Task: estimate the WC result for Co6PtNi [P-6m2] (+2% uniaxial strain along [11-20], other dimensions held).
Answer: magnetic moment per atom 1.4 μB per atom